Computed values

Crystal & Symmetry & Case & Method & Remark & Result \\
\hline
clean (001) face of HfO2 in the monoclinic phase & - & surface O atom (bonded to 3 Hf; 2.7 Å below the adsorbate-free surface's top heavy atom; one of 2 alike) beside intact adsorbed CHF3, θ = 0.95 nm⁻² & r2SCAN on r2SCAN+rVV10 geometries & the surface is metastable, as it has a lower form; a bond of the surface opens & O Bader charge (ground state) -1.27 e; atoms-in-molecules (AIM) charge on O with the core vacancy present and its charge counted -0.78 e \\
Ru(0001), with a quarter layer of O in hcp hollows (2×2) & - & O atom (bonded to N) of intact adsorbed Co(CO)3(NO), coverage 0.99 per nm² & r2SCAN on r2SCAN+rVV10 geometries & - & O Bader charge (ground state) -0.46 e; atoms-in-molecules (AIM) charge on O with the core vacancy present and its charge counted -0.45 e; Bader electron gain ΔN of the adsorbate in response to core ionization (overestimates the transferred charge) 0.95 \\
bixbyite In2O3 & - & (Sn(In)–Zn(In)) defect complex, defect charge 0, 6-fold In site (In–O 2.13–2.23 Å) and 6-fold In site (In–O 2.18 Å) & DFT (r2SCAN) & - & mean Bader charge on 3 O atoms at 3.6 Å from the defect centre -1.29 e; Bader partial charge q on one indium atom lying 3.9 Å from the defect center 1.94 e; Bader partial charge q on one indium atom lying 4.5 Å from the defect center 1.93 e \\
alpha-Al2O3 & R-3c & Ca on Al's site next to Cl on O's site, charge 0 & DFT (r2SCAN) & - & mean Bader charge on 2 O atoms at 2.2 Å from the defect centre -1.62 e; mean Bader charge on 2 O atoms at 2.3 Å from the defect centre -1.63 e; Bader partial charge q on one aluminum atom lying 2.4 Å from the defect center 2.49 e; Bader partial charge q on one aluminum atom lying 2.5 Å from the defect center 2.50 e; Bader partial charge q on one oxygen atom lying 2.7 Å from the defect center -1.67 e; Bader partial charge q on one aluminum atom lying 3.1 Å from the defect center 2.49 e \\
hydroxylated α-cristobalite SiO2(101) (single silanols, 4.9 OH/nm²) & - & O atom (in Cl3HMoO2; bonded to O and Mo) of the adsorbed product of the step O-MoCl4* + H2O2 → O-MoCl3(OOH)* + HCl (earlier: MoCl5 binds at O-H and loses Cl as HCl), θ = 0.61 nm⁻² & r2SCAN on r2SCAN+rVV10 geometries & the product may have lower forms & O Bader charge (ground state) -0.42 e \\
cubic Y2O3 & Ia-3 & (Al(Y)–Ca(Y)) defect complex, charge state -1, at the Y site coordinated by 6 O at 2.25–2.33 Å & DFT (r2SCAN) & - & Bader partial charge q on one oxygen atom lying 3.7 Å from the defect center -1.43 e; Bader partial charge q on one oxygen atom lying 3.8 Å from the defect center -1.58 e; Bader partial charge q on one oxygen atom lying 4.0 Å from the defect center -1.47 e; Bader partial charge q on one yttrium atom lying 4.0 Å from the defect center 2.19 e; Bader partial charge q on one oxygen atom lying 4.3 Å from the defect center -1.46 e; Bader partial charge q on one yttrium atom lying 4.9 Å from the defect center 2.21 e \\
monoclinic ZrO2 & P21/c & Cl on O's site next to La on Zr's site, charge 0, on the O site with 3 Zr at 2.05 to 2.16 Å & DFT (r2SCAN) & - & Bader partial charge q on one oxygen atom lying 5.3 Å from the defect center -1.30 e; Bader partial charge q on one zirconium atom lying 5.7 Å from the defect center 2.65 e \\
Ta4N5 & I4/m & interstitial O, most stable site, O next to 3 Ta and 4 N & DFT (r2SCAN) & - & Bader charge on O -1.07 e; V_Bader(O) 9.0 Å^3 \\
HfZrO4 & Pc & (Si(Hf)–Sr(Hf)) defect complex, defect with net charge -2 in the polar orthorhombic polymorph, (001) planes occupied alternately by hafnium and zirconium & DFT (r2SCAN) & - & Bader partial charge q on one oxygen atom lying 3.3 Å from the defect center -1.50 e; Bader partial charge q on one oxygen atom lying 3.5 Å from the defect center -1.31 e; Bader partial charge q on one oxygen atom lying 3.7 Å from the defect center -1.28 e; Bader partial charge q on one oxygen atom lying 3.8 Å from the defect center -1.32 e; Bader partial charge q on one oxygen atom lying 4.0 Å from the defect center -1.33 e; Bader partial charge q on one oxygen atom lying 4.1 Å from the defect center -1.35 e \\
bare (010) face of beta-Ga2O3 & - & surface O atom (bonded to 2 Ga, and to Si of the adsorbate; 0.9 Å above the adsorbate-free surface's top heavy atom) beside reacted SiHMe3 (split into C3H9Si (on O) and H (on Ga)), θ = 0.73 nm⁻² & r2SCAN on r2SCAN+rVV10 geometries & the surface is metastable, as it has a lower form; other products may be lower & O Bader charge (ground state) -1.44 e; atoms-in-molecules (AIM) charge on O with the core vacancy present and its charge counted -0.87 e \\
hydroxylated (0001) surface of hexagonal La2O3 with 10.0 OH groups per nm² & - & O atom (in C6H17HfN2O; bonded to H and Hf, and to La of the surface; accepting an H bond from O) of the adsorbed product of the step O-Hf(NEtMe)3* + H2O → O-Hf(NEtMe)2(OH)* + HNEtMe (earlier: Hf(NEtMe)4 binds at O-H and loses NEtMe as HNEtMe), θ = 0.83 nm⁻² & r2SCAN on r2SCAN+rVV10 geometries & one of several forms of this termination; the surface is metastable, as it has a lower form; the product may have lower forms & O Bader charge (ground state) -1.31 e \\
zinc-blende InP & F-43m & (O(P)–Si(In)) defect complex, charge 0, atom: O with 1 Si at 1.62 Å and 1 In at 2.25 Å, part of the defect & DFT (r2SCAN) & - & net Bader charge on O in the ground state -1.48 e \\
cubic CeO2 & - & Sc(Ce), net charge -1 e & DFT (r2SCAN) & - & mean Bader charge on 8 O atoms at 2.3 Å from the defect centre -1.22 e; mean Bader charge on 7 Ce atoms at 3.8 Å from the defect centre 2.38 e \\
ZnO(10-10) (wurtzite), fluorinated, 11.9 F per square nanometre & - & O atom (bonded to C, and to Zn of the surface; accepting an H bond from O) of intact adsorbed acetylacetone (enol), θ = 0.75 nm⁻² & r2SCAN on r2SCAN+rVV10 geometries & the surface is metastable, as it has a lower form; at best metastable, as a reacted form is lower; a bond of the surface opens & O Bader charge (ground state) -1.21 e; atoms-in-molecules (AIM) charge on O with the core vacancy present and its charge counted -0.73 e; Bader electron gain ΔN of the adsorbate in response to core ionization (overestimates the transferred charge) 0.16 \\
a-SiO2 between two TiN(001) contacts (1.7 extra O/nm²) & - & O atom (bonded to 2 Si at 1.61 to 1.66 Å with an angle of 138°; 2.4 Å from the defect's centre; 3.7 Å into the amorphous SiO2 from the electrode's outer plane) at an O vacancy (1.9 Å into the amorphous SiO2 from the electrode's outer plane) in a stack & DFT (r2SCAN) & one small model of the interface & O Bader charge (ground state) -1.68 e; on-site electron population difference, core-hole state minus ground state, in bands within ~1 eV of E_F 0.00 \\
added oxygen atom in amorphous Pd80Si20 & - & in one cell, at the highest saddle of the easiest endless path, with nearby atoms Pd 2.13, Pd 2.15, Pd 2.24, Pd 2.24, Pd 2.61, Pd 2.64 Å away & DFT (r2SCAN) & a learned potential made the glass & O Bader charge -0.93 e; estimated partial volume per O atom 8.6 Å^3; maximum host-atom displacement d_max (found for palladium) 0.71 angstrom \\
amorphous HfO2 sandwiched between W(110) electrodes with 6.2 additional O atoms/nm² & - & O atom (bonded to 2 Hf at 2.10 to 2.25 Å and 2 W at 2.14 to 2.28 Å; 2.9 Å from the defect's centre; 1.7 Å into the amorphous HfO2 from the electrode's outer plane) at interstitial H (1.2 Å outside the electrode's outer plane) in a stack & DFT (r2SCAN) & one small model of the interface; the stack has a lower, rebuilt form & O Bader charge (ground state) -1.31 e; on-site electron population difference, core-hole state minus ground state, in bands within ~1 eV of E_F -0.01 \\
zircon-type ZrSiO4 & - & (Y(Zr)–H(i)) defect complex, charge 0, atom: O with 1 H at 0.99 Å, 1 Si at 1.70 Å, 1 Zr at 2.33 Å and 1 Y at 2.52 Å, 1.0 Å from the defect & DFT (r2SCAN) & - & net Bader charge on O in the ground state -1.50 e; change in O Bader charge relative to the perfect crystal -0.02 e \\
rhombohedral LaAlO3 & - & (Hf(Al)–H(i)) defect complex, net charge 0 e & DFT (r2SCAN) & - & mean Bader charge on 2 O atoms at 1.8 Å from the defect centre -1.42 e; Bader partial charge q on one oxygen atom lying 2.2 Å from the defect center -1.45 e; Bader partial charge q on one oxygen atom lying 2.3 Å from the defect center -1.45 e; mean Bader charge on 2 La atoms at 2.6 Å from the defect centre 2.09 e; mean Bader charge on 2 O atoms at 2.9 Å from the defect centre -1.46 e; mean Bader charge on 2 Al atoms at 3.2 Å from the defect centre 2.52 e \\
2×1-reconstructed Si(100) slab with both atoms of every dimer singly F-terminated & - & O atom (in O2Ru; bonded to Ru, and to Si of the surface) of reacted RuO4 (split into O2Ru (on Si) and 2 × O (on Si)), θ = 0.85 nm⁻² & r2SCAN on r2SCAN+rVV10 geometries & other products may be lower; less sure, as electrons probably drifted into a level that the hole pulls down & atoms-in-molecules (AIM) charge on O with the core vacancy present and its charge counted -0.76 e; Bader electron gain ΔN of the adsorbate in response to core ionization (overestimates the transferred charge) 0.60 \\
amorphous Ta2O5 with 4.7 OH groups/nm² & - & surface O atom (bonded to 2 Ta, and to Ti of the adsorbate; 1.7 Å below the adsorbate-free surface's top heavy atom; one of 2 alike) beside the adsorbed product of the step O-H* + TiCl4 → O-TiCl3* + HCl, θ = 0.79 nm⁻² & r2SCAN on r2SCAN+rVV10 geometries & one small patch, and a learned potential made the glass; the surface is metastable, as it has a lower form; the product may have lower forms & O Bader charge (ground state) -1.22 e; atoms-in-molecules (AIM) charge on O with the core vacancy present and its charge counted -0.78 e; highest minus lowest initial-state O 1s core-level shift (CLS) among like atoms 0.24 eV \\
hydroxylated anatase TiO2(001), with 4.7 terminal OH per nm² & - & surface O atom (bonded to 2 Ti, and to Si of the adsorbate; 0.7 Å below the adsorbate-free surface's top heavy atom) beside intact adsorbed SiCl4, coverage 0.78 per nm² & r2SCAN on r2SCAN+rVV10 geometries & the real surface's full reconstruction is left out & O Bader charge (ground state) -1.45 e; atoms-in-molecules (AIM) charge on O with the core vacancy present and its charge counted -0.88 e \\